gaseous Zr(MeCp)(NMe2)3
functional: PBE0-D3(BJ)
dipole moment: 0.36 D
energy of the highest-lying occupied molecular orbital: -5.49 eV
computed HOMO–LUMO gap: 5.21 eV
ZPE: 934.0 kJ mol⁻¹
entropy at 298 K and standard pressure: 638 J/(mol K)
harmonic IR peak position of the most intense band: 986 cm-1

gaseous Ni(acac)2, acac: acetylacetonate
functional: ωB97X-D3(BJ)
remark: a ground state's spin is unsure
dipole moment: 0.79 D

gaseous AlH3
functional: PBE0-D3(BJ)
dipole moment: 0.00 D
energy of the highest-lying occupied molecular orbital: -8.57 eV
computed HOMO–LUMO gap: 6.80 eV
ZPE: 48.1 kJ mol⁻¹
entropy at 298 K and standard pressure: 208 J/(mol K)
harmonic IR peak position of the most intense band: 1927 cm-1

isolated neutral Kr–Ba atom pair, lowest electronic state found, positive if the Ba end is positive
functional: scalar-relativistic r2SCAN
μ(R = 1.4 Å): -0.47 D
μ(R = 1.5 Å): -1.33 D
μ(R = 1.6 Å): -0.83 D
μ(R = 1.8 Å): -0.12 D
μ(R = 2 Å): -0.02 D
μ(R = 2.2 Å): -0.46 D

isolated neutral Ba–Hg atom pair, lowest electronic state found, positive if the Hg end is positive
functional: scalar-relativistic r2SCAN
μ(R = 2.6 Å): -1.65 D
μ(R = 2.8 Å): -1.80 D
μ(R = 3 Å): -1.99 D
μ(R = 3.25 Å): 0.30 D
μ(R = 3.5 Å): 0.04 D

gaseous YCp2(hmds), hmds: bis(trimethylsilyl)amido
functional: PBE0-D3(BJ)
dipole moment: 1.65 D
energy of the highest-lying occupied molecular orbital: -6.03 eV
computed HOMO–LUMO gap: 5.11 eV
ZPE: 1038.4 kJ mol⁻¹
entropy at 298 K and standard pressure: 726 J/(mol K)
harmonic IR peak position of the most intense band: 796 cm-1

gaseous BiMe3, name: trimethylbismuth
functional: ωB97M-V without VV10//ωB97X-D3(BJ)
dipole moment: 0.23 D

gaseous LaCl2, name: lanthanum dichloride
functional: ωB97M-V without VV10//ωB97X-D3(BJ)
dipole moment: 4.91 D

an isolated pair of neutral Cu and Sr atoms, lowest electronic state found, positive if the Sr end is positive
functional: scalar-relativistic r2SCAN
μ(R = 2 Å): 1.39 D
μ(R = 2.2 Å): 1.57 D
μ(R = 2.4 Å): 1.94 D

isolated neutral K–Ag atom pair, lowest electronic state found, positive if the Ag end is positive
functional: scalar-relativistic r2SCAN
μ(R = 1.2 Å): -4.37 D
μ(R = 1.3 Å): -5.05 D
μ(R = 1.4 Å): -5.48 D
μ(R = 1.5 Å): -5.72 D
μ(R = 1.6 Å): -5.86 D
μ(R = 1.8 Å): -6.06 D

gaseous GaCl2(NEt2)
functional: PBE0-D3(BJ)
dipole moment: 2.96 D
energy of the highest-lying occupied molecular orbital: -6.85 eV
computed HOMO–LUMO gap: 5.74 eV
ZPE: 372.2 kJ mol⁻¹
entropy at 298 K and standard pressure: 450 J/(mol K)
harmonic IR peak position of the most intense band: 3128 cm-1

gaseous Mo2(iPr-amd)2(OAc)2, from the crystal with space group P-1, 1 formula unit per primitive cell
functional: rev-vdW-DF2
dipole moment: 0.00 D
mean distance between bonded molybdenum and oxygen atoms: 2.113 Å
mean distance between bonded molybdenum and nitrogen atoms: 2.134 Å
mean bridged Mo-Mo distance: 2.091 Å

isolated neutral Co–Lu atom pair, lowest electronic state found, positive if the Lu end is positive
functional: scalar-relativistic r2SCAN
μ(R = 0.3 Å): -1.31 D
μ(R = 0.35 Å): 0.41 D
μ(R = 0.4 Å): -0.62 D
μ(R = 0.45 Å): -0.17 D
μ(R = 0.5 Å): 0.04 D
μ(R = 0.6 Å): 0.40 D

isolated neutral Ru–Os atom pair, lowest electronic state found, positive if the Os end is positive
functional: scalar-relativistic r2SCAN
μ(R = 1.5 Å): 0.07 D
μ(R = 1.6 Å): 0.26 D
μ(R = 1.8 Å): 0.18 D
μ(R = 2 Å): -0.49 D

gaseous Y(hmds)3, hmds: bis(trimethylsilyl)amido
functional: PBE0-D3(BJ)
dipole moment: 3.09 D
energy of the highest-lying occupied molecular orbital: -6.51 eV
computed HOMO–LUMO gap: 5.95 eV
ZPE: 1800.0 kJ mol⁻¹
entropy at 298 K and standard pressure: 1129 J/(mol K)
harmonic IR peak position of the most intense band: 1019 cm-1

gaseous GeBr3
functional: PBE0-D3(BJ)
dipole moment: 0.86 D
energy of the highest-lying occupied molecular orbital: -7.28 eV
computed HOMO–LUMO gap: 2.60 eV
ZPE: 6.8 kJ mol⁻¹
entropy at 298 K and standard pressure: 367 J/(mol K)
harmonic IR peak position of the most intense band: 307 cm-1

isolated neutral Na–Ru atom pair, lowest electronic state found, positive if the Ru end is positive
functional: scalar-relativistic r2SCAN
μ(R = 0.5 Å): 1.83 D
μ(R = 0.6 Å): 2.10 D
μ(R = 0.7 Å): 0.31 D
μ(R = 0.8 Å): -0.82 D
μ(R = 0.9 Å): -2.14 D
μ(R = 1 Å): -2.57 D

gaseous [Cu(NMe2)]2
functional: PBE0-D3(BJ)
dipole moment: 0.00 D
energy of the highest-lying occupied molecular orbital: -5.08 eV
computed HOMO–LUMO gap: 3.75 eV
ZPE: 431.4 kJ mol⁻¹
entropy at 298 K and standard pressure: 432 J/(mol K)
harmonic IR peak position of the most intense band: 2961 cm-1

gaseous Mo(N(CH3)2)4
functional: ωB97X-D3(BJ)
dipole moment: 0.00 D

gaseous Co(C5Me5)2, from the crystal with space group Cmce, 2 formula units per primitive cell
functional: rev-vdW-DF2
dipole moment: 0.03 D
mean distance between bonded cobalt and carbon atoms: 2.097 Å

isolated neutral Ni–Kr atom pair, lowest electronic state found, positive if the Kr end is positive
functional: scalar-relativistic r2SCAN
μ(R = 0.6 Å): 0.37 D
μ(R = 0.7 Å): 1.25 D
μ(R = 0.8 Å): 2.07 D
μ(R = 0.9 Å): 0.57 D
μ(R = 1 Å): -0.61 D
μ(R = 1.1 Å): -1.25 D

isolated neutral Be–Pt atom pair, lowest electronic state found, positive if the Pt end is positive
functional: scalar-relativistic r2SCAN
μ(R = 0.15 Å): -0.07 D
μ(R = 0.2 Å): -0.12 D
μ(R = 0.25 Å): -0.24 D
μ(R = 0.3 Å): -2.52 D
μ(R = 0.35 Å): -2.85 D
μ(R = 0.4 Å): -2.86 D

gaseous MoH(NMe2)3
functional: PBE0-D3(BJ)
remark: a ground state's spin is unsure
dipole moment: 1.93 D
energy of the highest-lying occupied molecular orbital: -5.58 eV
computed HOMO–LUMO gap: 4.51 eV
ZPE: 655.0 kJ mol⁻¹
entropy at 298 K and standard pressure: 542 J/(mol K)
harmonic IR peak position of the most intense band: 2970 cm-1

isolated neutral Mg–Sn atom pair, lowest electronic state found, positive if the Sn end is positive
functional: scalar-relativistic r2SCAN
μ(R = 0.5 Å): 1.65 D
μ(R = 0.6 Å): 2.10 D
μ(R = 0.7 Å): 0.86 D
μ(R = 0.8 Å): 0.53 D
μ(R = 0.9 Å): -0.64 D
μ(R = 1 Å): -0.73 D

isolated neutral Cu–Ta atom pair, lowest electronic state found, positive if the Ta end is positive
functional: scalar-relativistic r2SCAN
μ(R = 0.8 Å): 3.60 D
μ(R = 0.9 Å): 3.76 D
μ(R = 1 Å): 3.84 D
μ(R = 1.1 Å): 3.78 D
μ(R = 1.2 Å): 3.59 D
μ(R = 1.3 Å): 3.38 D

gaseous SnOF2, name: difluorooxotin
functional: ωB97M-V without VV10//ωB97X-D3(BJ)
dipole moment: 1.08 D

gaseous Mo(C6H9N2O)2O2 (C6H9N2O has SMILES CC(C)([O-])n1cccn1), from the crystal with space group Cc, 2 formula units per primitive cell
functional: rev-vdW-DF2
dipole moment: 7.54 D
mean distance between bonded molybdenum and oxygen atoms: 1.844 Å
mean distance between bonded molybdenum and nitrogen atoms: 2.365 Å

gaseous ScCp2I
functional: PBE0-D3(BJ)
dipole moment: 4.36 D
energy of the highest-lying occupied molecular orbital: -6.21 eV
computed HOMO–LUMO gap: 4.30 eV
ZPE: 445.8 kJ mol⁻¹
entropy at 298 K and standard pressure: 465 J/(mol K)
harmonic IR peak position of the most intense band: 817 cm-1

gaseous SnMe(CF3), name: methyl(trifluoromethyl)tin
functional: ωB97M-V without VV10//ωB97X-D3(BJ)
dipole moment: 3.19 D

gaseous MoO(SiCl3)Cl2
functional: ωB97X-D3(BJ)
dipole moment: 1.23 D

gaseous InMe(OMe)2
functional: PBE0-D3(BJ)
dipole moment: 1.02 D
energy of the highest-lying occupied molecular orbital: -7.17 eV
computed HOMO–LUMO gap: 6.05 eV
ZPE: 309.1 kJ mol⁻¹
entropy at 298 K and standard pressure: 441 J/(mol K)
harmonic IR peak position of the most intense band: 1136 cm-1

gaseous Si(allyl)Cl3, name: (allyl)trichlorosilane
functional: ωB97M-V without VV10//ωB97X-D3(BJ)
dipole moment: 1.74 D